Calculated properties

According to r²SCAN, tetragonal Zr3Ni4Bi2Sb2 (I-42m) (300 K) has a median mean free path (MFP) of heat-conducting phonons of 84 nm, a median group velocity of heat-carrying phonons of 2.4 km s⁻¹ and a median τ of heat-carrying phonons of 33 ps.